With LDA, we obtain for polar orthorhombic (Pca21) Hf0.5Zr0.5O2 with Ti on 3.12% of the cation sites (stress-free, one quasi-random Zr16Hf15TiO64 cell, single domain, axis 1 the long one and 3 along the polarization as counted from fluorite) (remark: not checked against measurements) a 33 component of the piezoelectric strain tensor d of -2.9 pm/V, a 31 component of the piezoelectric strain tensor d of -1.6 pm/V, a 32 component of the piezoelectric strain tensor d of -2.4 pm/V, a 15 component of the piezoelectric strain tensor d of -2.4 pm/V, a 24 component of the piezoelectric strain tensor d of 8.6 pm/V and a clamped-film piezoelectric coefficient d33,f along c of -4.31 pm/V.
Calculations on wurtzite ZnO with Li on 4.17% of the cation sites and Al on 4.17% of the cation sites (stress-free, one quasi-random Zn44Li2Al2O48 cell, single domain) with LDA (remark: the same calculation in r2SCAN+rVV10 missed its lab check) yield a 33 component of the piezoelectric strain tensor d of 11.6 pm/V, a 31 component of the piezoelectric strain tensor d of -5.9 pm/V, a 15 component of the piezoelectric strain tensor d of -13.5 pm/V and a clamped-film piezoelectric coefficient d33,f along c of 5.69 pm/V.
With PBEsol, we obtain for La-doped wurtzite AlN (16.7% of cations replaced), dopants in full columns along [0001] (stress-free, Al40La8N48 cell, single domain) (remark: the same calculation in r2SCAN+rVV10 missed its lab check) a 33 component of the piezoelectric strain tensor d of 4.3 pm/V, a 31 component of the piezoelectric strain tensor d of -2.4 pm/V, a 15 component of the piezoelectric strain tensor d of -7.5 pm/V and a clamped-film piezoelectric coefficient d33,f along c of 3.00 pm/V.
Calculations on Li-Ti co-doped wurtzite AlN with 8.33% Li and 16.7% Ti on the cation sites (stress-free, one quasi-random Al36Ti8Li4N48 cell, single domain) with PBEsol (remark: the same calculation in r2SCAN+rVV10 missed its lab check) yield a 33 component of the piezoelectric strain tensor d of 14.1 pm/V, a 31 component of the piezoelectric strain tensor d of -4.9 pm/V, a 15 component of the piezoelectric strain tensor d of -2.6 pm/V and a clamped-film piezoelectric coefficient d33,f along c of 9.17 pm/V.
With r2SCAN+rVV10, we obtain for Mg-Hf co-doped wurtzite AlN with 8.33% Mg and 8.33% Hf on the cation sites (stress-free, one quasi-random Al40Mg4Hf4N48 cell, single domain) (remark: this method missed its lab check) a 33 component of the piezoelectric strain tensor d of 8.9 pm/V, a 31 component of the piezoelectric strain tensor d of -3.4 pm/V, a 15 component of the piezoelectric strain tensor d of -2.8 pm/V and a clamped-film piezoelectric coefficient d33,f along c of 6.26 pm/V.
Calculations on wz-Zn0.67Mg0.33O with La and compensating vacancies on 12.5% and 6.25% of the cation lattice sites, respectively (stress-free, one quasi-random Zn23Mg16La6O48 cell, single domain) with LDA (remark: the same calculation in r2SCAN+rVV10 missed its lab check) yield a 33 component of the piezoelectric strain tensor d of 15.5 pm/V, a 31 component of the piezoelectric strain tensor d of -5.7 pm/V, a 15 component of the piezoelectric strain tensor d of -10.7 pm/V and a clamped-film piezoelectric coefficient d33,f along c of 9.78 pm/V.
Calculations on yttrium-doped HfO2 in the polar Pca2_1 phase, Y on 6.25% of cation sites with compensating V_O on 1.56% of O sites (stress-free, one quasi-random Hf30Y2O63 cell, single domain, axis 1 the long one and 3 along the polarization as counted from fluorite) with r2SCAN (remark: not checked against measurements) yield a 33 component of the piezoelectric strain tensor d of -1.6 pm/V, a 31 component of the piezoelectric strain tensor d of -3.2 pm/V, a 32 component of the piezoelectric strain tensor d of -1.9 pm/V, a 15 component of the piezoelectric strain tensor d of -3.2 pm/V, a 24 component of the piezoelectric strain tensor d of 6.6 pm/V and a clamped-film piezoelectric coefficient d33,f along c of -3.09 pm/V.
Calculations on AlN (wurtzite, compensated vacancies, cation sites 2.08% vacant, N sites 2.08% vacant) (stress-free, Al47N47 cell, single domain) with LDA yield a 33 component of the piezoelectric strain tensor d of 7.0 pm/V, a 31 component of the piezoelectric strain tensor d of -2.8 pm/V, a 15 component of the piezoelectric strain tensor d of -3.2 pm/V and a clamped-film piezoelectric coefficient d33,f along c of 5.15 pm/V.
Calculations on strontium-doped wurtzite ZnO (16.7% of cation sites) (stress-free, one quasi-random Zn40Sr8O48 cell, single domain) with LDA (remark: the same calculation in r2SCAN+rVV10 missed its lab check) yield a 33 component of the piezoelectric strain tensor d of 18.8 pm/V, a 31 component of the piezoelectric strain tensor d of -9.0 pm/V, a 15 component of the piezoelectric strain tensor d of -16.0 pm/V and a clamped-film piezoelectric coefficient d33,f along c of 7.84 pm/V.
Calculations on holmium-doped Hf0.5Zr0.5O2 in the polar Pca2_1 phase, Ho on 6.25% of cation sites with compensating V_O on 1.56% of O sites (stress-free, one quasi-random Hf15Zr15Ho2O63 cell, single domain, axis 1 the long one and 3 along the polarization as counted from fluorite) with r2SCAN (remark: not checked against measurements) yield a 33 component of the piezoelectric strain tensor d of -1.7 pm/V, a 31 component of the piezoelectric strain tensor d of -2.8 pm/V, a 32 component of the piezoelectric strain tensor d of -2.5 pm/V, a 15 component of the piezoelectric strain tensor d of -3.1 pm/V, a 24 component of the piezoelectric strain tensor d of 7.6 pm/V and a clamped-film piezoelectric coefficient d33,f along c of -3.31 pm/V.
Calculations on wurtzite AlN with Sb on 25% of the cation sites (stress-free, one quasi-random Al36Sb12N48 cell, single domain) with r2SCAN (remark: the same calculation in r2SCAN+rVV10 missed its lab check) yield a 33 component of the piezoelectric strain tensor d of -0.2 pm/V, a 31 component of the piezoelectric strain tensor d of 0.9 pm/V, a 15 component of the piezoelectric strain tensor d of -1.9 pm/V and a clamped-film piezoelectric coefficient d33,f along c of 0.43 pm/V.
With HSE06, we obtain for vacancy-compensated Na-doped wurtzite ZnO (Na on 4.17% of cation sites, vacancies on 2.08% of O sites) (stress-free, one quasi-random Zn46Na2O47 cell, single domain) (remark: the same calculation in r2SCAN+rVV10 missed its lab check) a 33 component of the piezoelectric strain tensor d of 11.2 pm/V, a 31 component of the piezoelectric strain tensor d of -5.3 pm/V, a 15 component of the piezoelectric strain tensor d of -10.5 pm/V and a clamped-film piezoelectric coefficient d33,f along c of 5.95 pm/V.
With HSE06, we obtain for polar orthorhombic Hf0.5Zr0.5O2 (S.G. 29, Pca21), 6.25% O site vacancies, uncompensated (stress-free, one quasi-random Hf16Zr16O60 cell, single domain, axis 1 the long one and 3 along the polarization as counted from fluorite) (remark: not checked against measurements) a 33 component of the piezoelectric strain tensor d of -4.3 pm/V, a 31 component of the piezoelectric strain tensor d of -2.3 pm/V, a 32 component of the piezoelectric strain tensor d of -1.6 pm/V, a 15 component of the piezoelectric strain tensor d of -2.8 pm/V, a 24 component of the piezoelectric strain tensor d of 6.3 pm/V and a clamped-film piezoelectric coefficient d33,f along c of -5.55 pm/V.
With LDA, we obtain for polar orthorhombic (Pca21) ZrO2 with Ga on 12.5% of the cation sites and Ta on 12.5% of the cation sites (stress-free, one quasi-random Zr24Ga4Ta4O64 cell, single domain, axis 1 the long one and 3 along the polarization as counted from fluorite) (remark: not checked against measurements; linear only in small strains; functionals disagree widely) a 33 component of the piezoelectric strain tensor d of -2.9 pm/V and a clamped-film piezoelectric coefficient d33,f along c of -5.72 pm/V.
With PBEsol, we obtain for wurtzite AlN with 8.33% of the anions replaced by P (stress-free, Al48P4N44 cell, single domain) (remark: the same calculation in r2SCAN+rVV10 missed its lab check) a 33 component of the piezoelectric strain tensor d of 6.2 pm/V, a 31 component of the piezoelectric strain tensor d of -2.4 pm/V, a 15 component of the piezoelectric strain tensor d of -3.2 pm/V and a clamped-film piezoelectric coefficient d33,f along c of 4.80 pm/V.
With r2SCAN, we obtain for wz-GaN with Si and compensating vacancies on 12.5% and 4.17% of the cation lattice sites, respectively (stress-free, one quasi-random Ga40Si6N48 cell, single domain) (remark: the same calculation in r2SCAN+rVV10 missed its lab check) a 33 component of the piezoelectric strain tensor d of 2.6 pm/V, a 31 component of the piezoelectric strain tensor d of -1.3 pm/V, a 15 component of the piezoelectric strain tensor d of -2.9 pm/V and a clamped-film piezoelectric coefficient d33,f along c of 1.99 pm/V.
Calculations on Mg-Si co-doped wurtzite AlN with 16.7% Mg and 16.7% Si on the cation sites (stress-free, one quasi-random Al32Mg8Si8N48 cell, single domain) with r2SCAN+rVV10 (remark: this method missed its lab check) yield a 33 component of the piezoelectric strain tensor d of 5.5 pm/V, a 31 component of the piezoelectric strain tensor d of -2.3 pm/V, a 15 component of the piezoelectric strain tensor d of -2.7 pm/V and a clamped-film piezoelectric coefficient d33,f along c of 4.15 pm/V.
Calculations on wz-ZnO with La and compensating vacancies on 12.5% and 6.25% of the cation lattice sites, respectively (stress-free, one quasi-random Zn39La6O48 cell, single domain) with PBEsol (remark: the same calculation in r2SCAN+rVV10 missed its lab check; uncertain, as one strain is very soft) yield a 33 component of the piezoelectric strain tensor d of 15.9 pm/V, a 31 component of the piezoelectric strain tensor d of -7.4 pm/V and a 15 component of the piezoelectric strain tensor d of -16.9 pm/V.
Calculations on wurtzite GaN with Be on 6.25% of the cation sites and compensating vacancies on 2.08% of the N sites (stress-free, one quasi-random Ga45Be3N47 cell, single domain) with r2SCAN (remark: the same calculation in r2SCAN+rVV10 missed its lab check) yield a 33 component of the piezoelectric strain tensor d of 2.5 pm/V, a 31 component of the piezoelectric strain tensor d of -1.3 pm/V, a 15 component of the piezoelectric strain tensor d of -2.8 pm/V and a clamped-film piezoelectric coefficient d33,f along c of 1.92 pm/V.
With LDA, we obtain for Mg-Zr co-doped wurtzite GaN with 8.33% Mg and 8.33% Zr on the cation sites (stress-free, one quasi-random Ga40Mg4Zr4N48 cell, single domain) (remark: the same calculation in r2SCAN+rVV10 missed its lab check) a 33 component of the piezoelectric strain tensor d of 5.8 pm/V, a 31 component of the piezoelectric strain tensor d of -2.6 pm/V, a 15 component of the piezoelectric strain tensor d of -3.9 pm/V and a clamped-film piezoelectric coefficient d33,f along c of 4.06 pm/V.
With LDA, we obtain for wurtzite GaN with Be on 4.17% of the cation sites and Ti on 4.17% of the cation sites (stress-free, one quasi-random Ga44Be2Ti2N48 cell, single domain) (remark: the same calculation in r2SCAN+rVV10 missed its lab check) a 33 component of the piezoelectric strain tensor d of 2.8 pm/V, a 31 component of the piezoelectric strain tensor d of -1.4 pm/V, a 15 component of the piezoelectric strain tensor d of -3.0 pm/V and a clamped-film piezoelectric coefficient d33,f along c of 2.05 pm/V.
Calculations on polar orthorhombic (Pca21) HfO2 with Mn on 9.38% of the cation sites and compensating vacancies on 4.69% of the O sites (stress-free, one quasi-random Hf29Mn3O61 cell, single domain, axis 1 the long one and 3 along the polarization as counted from fluorite) with HSE06 (remark: not checked against measurements; the polar phase is strongly distorted; uncertain, as one strain is very soft) yield a 33 component of the piezoelectric strain tensor d of 2.2 pm/V, a 31 component of the piezoelectric strain tensor d of 2.7 pm/V, a 32 component of the piezoelectric strain tensor d of -2.7 pm/V, a 15 component of the piezoelectric strain tensor d of -9.5 pm/V and a 24 component of the piezoelectric strain tensor d of 11.7 pm/V.
With r2SCAN, we obtain for wurtzite Al0.75Sc0.25N with Ca on 8.33% of the cation sites and Zr on 8.33% of the cation sites (stress-free, one quasi-random Al28Sc12Zr4Ca4N48 cell, single domain) (remark: the same calculation in r2SCAN+rVV10 missed its lab check) a 33 component of the piezoelectric strain tensor d of 25.8 pm/V, a 31 component of the piezoelectric strain tensor d of -9.5 pm/V, a 15 component of the piezoelectric strain tensor d of -2.9 pm/V and a clamped-film piezoelectric coefficient d33,f along c of 13.20 pm/V.
With HSE06, we obtain for cation-codoped polar orthorhombic ZrO2 containing La (6.25% of cation sites) and Ta (6.25% of cation sites) (stress-free, one quasi-random Zr28La2Ta2O64 cell, single domain, axis 1 the long one and 3 along the polarization as counted from fluorite) (remark: not checked against measurements) a 33 component of the piezoelectric strain tensor d of -2.1 pm/V, a 31 component of the piezoelectric strain tensor d of -6.4 pm/V, a 32 component of the piezoelectric strain tensor d of -1.9 pm/V, a 15 component of the piezoelectric strain tensor d of -4.9 pm/V, a 24 component of the piezoelectric strain tensor d of 8.0 pm/V and a clamped-film piezoelectric coefficient d33,f along c of -4.30 pm/V.
With HSE06, we obtain for polar orthorhombic (Pca21) ZrO2 with Gd on 18.8% of the cation sites and compensating vacancies on 4.69% of the O sites (stress-free, one quasi-random Zr26Gd6O61 cell, single domain, axis 1 the long one and 3 along the polarization as counted from fluorite) (remark: not checked against measurements; the polar phase is strongly distorted; a more distorted form of the stress-free polar phase is lower; linear only in small strains; functionals disagree widely) a 33 component of the piezoelectric strain tensor d of -0.2 pm/V and a clamped-film piezoelectric coefficient d33,f along c of -0.49 pm/V.
With LDA, we obtain for polar o-phase ZrO2 with Ce on 6.25% of cation sites, the dopants occupying neighbouring cation planes one after another, perpendicular to the Pca2_1 c axis (stress-free, Zr30Ce2O64 cell, single domain, axis 1 the long one and 3 along the polarization as counted from fluorite) (remark: not checked against measurements) a 33 component of the piezoelectric strain tensor d of -4.2 pm/V, a 31 component of the piezoelectric strain tensor d of -0.1 pm/V, a 32 component of the piezoelectric strain tensor d of -3.2 pm/V, a 15 component of the piezoelectric strain tensor d of -1.4 pm/V, a 24 component of the piezoelectric strain tensor d of 9.3 pm/V and a clamped-film piezoelectric coefficient d33,f along c of -5.45 pm/V.
Calculations on Y–Gd co-doped polar o-phase ZrO2 (Pca2_1) with Y on 6.25% and Gd on 6.25% of cation sites, compensated by vacancies on 3.12% of O sites (stress-free, one quasi-random Zr28Y2Gd2O62 cell, single domain, axis 1 the long one and 3 along the polarization as counted from fluorite) with LDA (remark: not checked against measurements; a more distorted form of the stress-free polar phase is lower) yield a 33 component of the piezoelectric strain tensor d of -3.7 pm/V, a 31 component of the piezoelectric strain tensor d of 13.2 pm/V, a 32 component of the piezoelectric strain tensor d of -6.6 pm/V, a 15 component of the piezoelectric strain tensor d of 3.1 pm/V, a 24 component of the piezoelectric strain tensor d of 15.1 pm/V and a clamped-film piezoelectric coefficient d33,f along c of -1.74 pm/V.
Calculations on barium-doped HfO2 in the polar Pca2_1 phase, Ba on 3.12% of cation sites with compensating V_O on 1.56% of O sites (stress-free, one quasi-random Hf31BaO63 cell, single domain, axis 1 the long one and 3 along the polarization as counted from fluorite) with HSE06 (remark: not checked against measurements) yield a 33 component of the piezoelectric strain tensor d of -1.6 pm/V, a 31 component of the piezoelectric strain tensor d of -4.2 pm/V, a 32 component of the piezoelectric strain tensor d of -2.2 pm/V, a 15 component of the piezoelectric strain tensor d of -4.3 pm/V, a 24 component of the piezoelectric strain tensor d of 4.7 pm/V and a clamped-film piezoelectric coefficient d33,f along c of -3.40 pm/V.
Calculations on La–Si co-doped polar o-phase Hf0.5Zr0.5O2 (Pca2_1) with La on 6.25% and Si on 3.12% of cation sites, compensated by vacancies on 1.56% of O sites (stress-free, one quasi-random Zr15Hf14La2SiO63 cell, single domain, axis 1 the long one and 3 along the polarization as counted from fluorite) with r2SCAN+rVV10 (remark: not checked against measurements) yield a 33 component of the piezoelectric strain tensor d of -2.0 pm/V, a 31 component of the piezoelectric strain tensor d of -0.9 pm/V, a 32 component of the piezoelectric strain tensor d of -2.6 pm/V, a 15 component of the piezoelectric strain tensor d of 0.8 pm/V, a 24 component of the piezoelectric strain tensor d of 9.7 pm/V and a clamped-film piezoelectric coefficient d33,f along c of -3.29 pm/V.
Calculations on ZrO2 (Pca2₁) (stress-free, single domain, axis 1 the long one and 3 along the polarization as counted from fluorite) with HSE06 (remark: not checked against measurements) yield a 33 component of the piezoelectric strain tensor d of -1.7 pm/V, a 31 component of the piezoelectric strain tensor d of -4.2 pm/V, a 32 component of the piezoelectric strain tensor d of -2.5 pm/V, a 15 component of the piezoelectric strain tensor d of -3.9 pm/V, a 24 component of the piezoelectric strain tensor d of 7.2 pm/V and a clamped-film piezoelectric coefficient d33,f along c of -3.56 pm/V.
Calculations on Sr-Zr co-doped wurtzite AlN with 25% Sr and 25% Zr on the cation sites (stress-free, one quasi-random Al24Sr12Zr12N48 cell, single domain) with LDA (remark: the same calculation in r2SCAN+rVV10 missed its lab check) yield a 33 component of the piezoelectric strain tensor d of 28.1 pm/V, a 31 component of the piezoelectric strain tensor d of -10.1 pm/V, a 15 component of the piezoelectric strain tensor d of -6.3 pm/V and a clamped-film piezoelectric coefficient d33,f along c of 14.32 pm/V.
Calculations on Y–Ga co-doped polar o-phase Hf0.5Zr0.5O2 (Pca2_1) with Y on 3.12% and Ga on 3.12% of cation sites, compensated by vacancies on 1.56% of O sites (stress-free, one quasi-random Hf15Zr15YGaO63 cell, single domain, axis 1 the long one and 3 along the polarization as counted from fluorite) with LDA (remark: not checked against measurements) yield a 33 component of the piezoelectric strain tensor d of -2.4 pm/V, a 31 component of the piezoelectric strain tensor d of 0.4 pm/V, a 32 component of the piezoelectric strain tensor d of -2.6 pm/V, a 15 component of the piezoelectric strain tensor d of -0.3 pm/V, a 24 component of the piezoelectric strain tensor d of 11.3 pm/V and a clamped-film piezoelectric coefficient d33,f along c of -3.26 pm/V.